At the rev-vdW-DF2 level, AlCl* dissociation to Al* and Cl* on the Mo(110) surface (remark: this method missed its lab check) shows an activation barrier relative to the adsorbed reactant of 0.27 eV and an E_TS − E(gas-phase reactant) of -2.44 eV.

According to PBEsol ΔSCF on r2SCAN+rVV10 geometries, a surface O atom (bonded to Ga and In, and to Si of the adsorbate; 0.1 Å below the adsorbate-free surface's top heavy atom) beside intact adsorbed SiH3(NMe2) on bare non-crystalline InGaZnO₄ (adsorbate coverage of 0.86 per nm²) (remark: its lab check passed, but had no case like this; one small patch, and a learned potential made the glass; at best metastable, as a reacted form is lower) has an O 1s core ionization energy (relative to the vacuum level of the surface with no adsorbate, calibrated using one experimental peak) of 536.92 eV and an E_B(O 1s) − E_B(substrate O 1s) of 0.83 eV.

At the r2SCAN + T-matrix and Boltzmann transport level, interstitial F in 3C-SiC in F-43m (charge +1, no free-carrier scattering, 1e20 defects/cm³) (remark: this method missed its lab check on dopants that give free carriers; the defect's scattering is probably a little low; may not be converged in the phonon mesh; rough, as an atom is too loosely held to be harmonic) shows a κ_lat at 300 K with defect-induced IFC changes alone (defect mass set to zero) of 321 W/mK.

According to HSE06-D3(BJ)//r2SCAN+rVV10, tricarbonyl(trimethylenemethane)ruthenium adsorbed on a full inhibitor layer of acetic acid (bound by AcOH + OH* → C2H3O2* + H2O; 3.9 per nm²) on a-Ta₂O₅ (4.7 OH/nm²) (1.27 nm² of surface per supercell) (remark: not checked against measurements; one patch of a glass that a learned potential made; the slab has a lower form) has a molecular E_ads, negative for exothermic adsorption of -0.89 eV.

At the DFT (r2SCAN) level, an O atom (bonded to 1 Ga and 2 Zn; 3.73 Å from the defect) at an O vacancy holding two H (charge +2; as one H on metal and a hydroxyl; the missing O was bonded to 3 In and 1 Zn; nearest metals Zn at 1.9 Å, In at 2.0 Å, In at 2.3 Å, In at 2.9 Å and Zn at 3.7 Å) in amorphous In-Ga-Zn oxide (In:Ga:Zn = 1:1:2) (remark: such values missed their lab check; a learned potential made the glass; the sign means little, as η is near 1) shows a ¹⁷O quadrupole coupling C_Q (eQV_zz/h) of 4.51 MHz and an asymmetry η_Q of the quadrupole coupling tensor of 0.90.

According to PBE0-D3(BJ) on r2SCAN+rVV10 geometries, the reaction P=O + HF → P(F)-OH of one molecule with one P=O bond in borophosphosilicate glass with a 3:2:14 molar ratio of boron to phosphorus to silicon (model composition Si₂₈B₆P₄O₇₅) (one site chosen for a low-lying TS, bond length 1.45 Å, attacked P neighbors: 4 O, double-bond O neighbors: 1 P) (remark: barely checked against measurements; the glass is a bond-switching model; other bonds change too; probably about 0.2 eV too low, to judge by coupled cluster on molecules; the highest of 2 saddles; a higher saddle may lie on the way) has a relative TS energy ΔE_TS (w.r.t. the gas-phase reactant and guest-free glass) of 0.25 eV and an activation energy relative to the molecule's lowest-energy state next to the bond of 0.81 eV.

According to HSE06 on r2SCAN+rVV10 geometries, TiO₂ (structure type α-PbO₂) with Ge-for-Ti substitution at a level of 6 Ge per 8 f.u. (single quasirandom configuration, fully relaxed at zero pressure) (remark: the same calculation in r2SCAN+rVV10 missed its lab check; these methods wrongly put other TiO2 phases below rutile; the α-PbO2-type cell's phonons weren't tested) has an energy difference ΔE relative to the rutile structure of 47.4 meV per formula unit.

According to ωB97X-D3(BJ), gaseous RhFCl2 (name: dichlorofluororhodium) has a charge on the Rh atom from Hirshfeld population analysis (HPA) of 0.56 e, a charge on the F atom from Hirshfeld population analysis (HPA) of -0.26 e, a Hirshfeld partial charge on each chlorine atom of -0.15 e, an unpaired spin population on rhodium from Hirshfeld analysis of 1.47, an unpaired spin population on fluorine from Hirshfeld analysis of 0.20 and a minimum Hirshfeld atomic spin population ρ_s(Cl) of 0.10.

At the ωB97M-V/SMD//B3LYP-D4 level, the aqueous SiF₃-CH(SiH₃)₂ + HF reaction (Si-C cleavage, SiC or SiCO cluster model) (3 additional explicit water molecules, 1 M etchant, associative mechanism) (remark: this method missed its lab check) shows a gas-phase electronic contribution to the activation free energy at 25 °C of 105.2 kJ/mol, a continuum solvation component of the Gibbs free energy barrier at 25 °C of -10.4 kJ/mol, a ZPE correction to the activation free energy at 25 °C of -1.4 kJ/mol, a thermal enthalpy correction to ΔG‡ (excluding ZPE) at 25 °C of -0.8 kJ/mol and an entropy term (-TΔS) of the free energy barrier at 25 °C of 55.9 kJ/mol.

At the ωB97M-V/C-PCM//B3LYP-D4 level, the aqueous cleavage of the Si-N bond of Si(NH2)3-NH2 (a cluster model of silicon nitride) by HO2⁻ (keeping its O-O bond) (3 additional explicit water molecules, 1 M etchant, associative mechanism) (remark: this method missed its lab check; ωB97M-V's Si-N barriers are far below those from measured etch rates) shows a Gibbs free energy barrier at 25 °C (largest rise from the reactants or any preceding minimum) of 62.2 kJ/mol and a log₁₀(k_TST/s⁻¹) per bond (25 °C, [etchant] = 1 M) of 1.9.

According to transition-state theory on optB88-vdW//r2SCAN+rVV10 (no better than guessing on published processes), the initial uptake of bis(ethylcyclopentadienyl)ruthenium after the inhibitor thiophene (100 Pa; a full layer wherever it stays) on bare Ru(0001) versus amorphous Si3N4 with 4.3 NH2 and 4.3 NH per nm² (precursor at 10 Pa) (remark: r2SCAN+rVV10 missed its lab check on sticking probabilities; first steps on ideal surfaces, not a film's selectivity; one patch of a glass that a learned potential made; the slab has a lower form; this approach missed its lab check on selectivity; uptake on Ru(0001) is rough; uptake on Si3N4 is rough) has a log10 of the uptake rate ratio of Ru(0001) to Si₃N₄ at 150 °C of 16.6, a log10 of the uptake rate ratio of Ru(0001) to Si₃N₄ at 250 °C of 13.3 and a log10 of the uptake rate ratio of Ru(0001) to Si₃N₄ at 350 °C of 11.2.

At the PBEsol ΔSCF on HSE06 geometries level, a Si atom (bonded to 3 O at 1.63 to 1.66 Å and 1 Si at 2.42 Å; 1.4 Å from the defect's centre; 2.5 Å into the amorphous SiO2 from the interface) at an O vacancy (charge 0; 3.1 Å into the amorphous SiO2 from the interface) in a stack of SiO2 on Si(001) (remark: atoms' shifts narrowly missed their lab check; one small model of the interface; the frozen core made Si's shifts 12% too large in test molecules; includes this model's interface dipole) shows a Si 2p BE shift (zero at the mean line inside defect-free Si) of 3.17 eV, an initial-state (IS) core-level shift ΔE_IS of Si 2p, with the mean binding energy inside the defect-free silicon taken as zero of 1.55 eV and a screening contribution to the Si 2p binding-energy shift with respect to the average inside the silicon without the defect of 1.62 eV.

At the scalar-relativistic MP2 level, the Cd + I system (two neutral atoms in free space) (lowest state found, classical two-body scattering using the repulsive portion of V(R), COM collision energy) (remark: not checked against measurements) shows a σ_m at 100 eV of 5.52 Å².

At the CCSD(T)//ωB97X-D3(BJ) level, the gas-phase ion-pair formation e⁻ + Cu(OH) → Cu⁺ + OH⁻ + e⁻ (remark: not checked against measurements) shows a thermochemical threshold at 0 K of 9.21 eV.

According to r2SCAN-D4//ωB97X-D3(BJ), the gas-phase dissociation BCl2(O2CH) → BCl(O2CH) + Cl (remark: not checked against measurements) has a bond dissociation energy at 0 K of 4.28 eV.

At the HSE06+rVV10 on r2SCAN+rVV10 geometries level, an isolated Al atom on suspended defect-free single-layer h-BN, strained 4% biaxially in tension (landing site, 72 atoms in the sheet supercell) shows an energy of the highest occupied state referenced to the atom-side vacuum level of -3.61 eV and an absolute LUMO level on the vacuum scale, atom side of -2.30 eV.

At the PBEsol on rescaled r2SCAN geometries level, a freestanding (001) thin film (t = 0.84 nm) of nickel monosilicide in Pnma (atomic layers: 12, termination: Si on Ni (both surfaces), as-cut outer layer spacing: 0.59 Å) (remark: not checked against measurements) shows an energy per atom relative to the bulk crystal at 0 K of 0.383 eV/atom and a surface excess energy based on nominal area at 0 K of 2.17 J/m².

According to DFT (r2SCAN), Ta on Mo's site at the stacking fault on (110) in MoSi2 in I4/mmm (with a shift of 1/4[1-11]) has a Bader charge on Ta at the site closest to the fault plane of 0.79 e, a nearest-neighbor distance of Ta on the site nearest the fault plane of 2.587 Å, a Bader charge of Ta far from the fault of 0.78 e, a d_NN(Ta) far from the fault of 2.615 Å and a defect relaxation volume away from the fault, in the bulk-like region of 3.2 Å3.

At the hybrid DFT (HSE06) level, NiAs-type PtBi in P63/mmc (remark: not checked against measurements) shows a ballistic-limit conductance per cross-sectional area, current crossing the (0001) plane of 0.682 ×10¹⁵ S/m², a ballistic-limit conductance per cross-sectional area, current crossing the (101̄0) plane of 0.810 ×10¹⁵ S/m², a ballistic-limit conductance per cross-sectional area, current crossing the (112̄0) plane of 0.824 ×10¹⁵ S/m², a ballistic-limit conductance per cross-sectional area, current crossing the (101̄1) plane of 0.766 ×10¹⁵ S/m² and an average Sharvin conductance per unit area over all plane orientations of 0.760 ×10¹⁵ S/m².

According to DFT (r2SCAN), Hf on Si's site next to interstitial H in alpha-quartz SiO2 in P3221 (charge +1, C1 symmetry, local vibrational mode: the only one found about its light atoms, mainly a stretch of O-H) (remark: further local modes may be missing; rough, as the stretch pulls hard on its neighbours) has a mode frequency (harmonic) of 3248 cm-1, a harmonic wavenumber with deuterium substituted for the hydrogen atom of the defect of 2368 cm-1 and an ω_harm (¹⁶O→¹⁸O, one O at 0.99 Å from defect H) of 3237 cm-1.

According to RPBE, an O vacancy near the interface of amorphous SiO2 on amorphous InGaZnO4 (model 2) (1.8 Å into the amorphous SiO2 from interface 1, total charge 0, reaction: Si-Si + H2 → Si-H + H-Si) (remark: one path at one site in one model; not checked against measurements) has an energy barrier from the initial state to the transition state of 1.72 eV, an activation energy for the reverse reaction, E_a,r of 2.73 eV and a total-energy change from initial to final state of -1.01 eV.

According to DFT (r2SCAN), an ordered alloy with B on 1 of 8 Si sites in Si in Fd-3m (neutral Si7B cell of symmetry P-43m, in tension along [111], other stresses relaxed) has a ΔV/V_0 at 1% tensile strain of 0.5 %, a ΔV/V_0 at 2.5% tensile strain of 1.2 %, a ΔV/V_0 at 5% tensile strain of 2.3 %, a ΔV/V_0 at 7.5% tensile strain of 3.8 %, a ΔV/V_0 at 10% tensile strain of 5.4 % and a ΔV/V_0 at 12.5% tensile strain of 7.2 %.

According to hybrid DFT (HSE06), a Mo-on-In substitution (Mo_In) in zinc-blende indium phosphide in F4̄3m has a 0–0 transition energy for hole capture starting from charge state 0 of 1.01 eV, a lattice reorganization energy λ (h⁺ capture, initial q = 0) of 0.13 eV, an emission maximum assuming radiative hole capture by a center of charge 0 of 0.88 eV and a full width at half maximum of the emission band at 300 K for hole capture at charge 0 of 0.19 eV.

According to rev-vdW-DF2, the Si-terminated C54-TiSi₂(111) surface with adsorbed cyclo[CH₂CH₂CHCHCH] has a net atoms-in-molecules (AIM) charge of the adsorbate of -0.61 e, a ΔΦ upon adsorption (1 adsorbate per 1.36 nm²) of -0.42 eV and a highest unscaled harmonic adsorbate frequency ω_max of 3103 cm-1.